polar orthorhombic (Pca21) ZrO2 with Sr on 6.25% of the cation sites and compensating vacancies on 3.12% of the O sites, clamped to the polar phase's (111) plane at +2% biaxial strain, in its own lowest orientation, one quasi-random Zr30Sr2O62 cell by r2SCAN+rVV10 (remark: the best-oriented polar phase is strongly distorted) → effective coordination number (ECN) of Sr 6.9, mean interatomic distance from Sr to its bonded neighbors 2.501 Å, effective coordination number (ECN) of Zr 6.4, mean interatomic distance from Zr to its bonded neighbors 2.142 Å, effective coordination number (ECN) of O 3.2, mean interatomic distance from O to its bonded neighbors 2.147 Å